clean (110) surface of molybdenum, reaction Ru(EtCp)2 → Ru(EtCp)* + EtCp* (Ru(EtCp)2 = bis(ethylcyclopentadienyl)ruthenium) at a full inhibitor layer of acetylacetone (enol) (bound by Hacac → C5H7O2* + ½ H2; 3.3 per nm²), supercell area of 1.54 nm²
functional: optB88-vdW//r²SCAN+rVV10
remark: not checked against measurements; a surface atom is drawn up, over an unknown barrier; from a constrained structure, not a true saddle; its electronic state is in doubt
TS energy relative to separated reactants: 5.57 eV
barrier height measured from the adsorbed state: 6.38 eV
change in transition-state energy due to the inhibitor (inhibited − uninhibited, most favorable site on each): 7.74 eV